Compound & Space group & Functional & Net moment [μB/atom] \\
\hline
Cu$_3$GaTe$_2$I$_2$ & P$\bar{4}$m2 & r2SCAN+rVV10 & 0.00 \\
Sr$_2$Ni$_5$Si$_3$ & P2$_1$/m & r2SCAN+rVV10 & 0.00 \\
RhIn$_2$ & Fm$\bar{3}$m & PBE & 0.00 \\
Pb$_2$AcF$_7$ & I4/mmm & r2SCAN+rVV10 & 0.00 \\